Calculated properties

Compound	Symmetry	Functional	Logarithmic volume derivative of the magnetic moment	Bulk modulus (K) [GPa]
Mo4Cr3	I4/mmm	r²SCAN	3.53	179
Y2MgCo2	C2/c	r²SCAN	1.99	55.3
SnAl2Sr3O9	P-3m1	r²SCAN	0.23	164
Sn3ZnV12	Pmmm	r²SCAN	2.36	119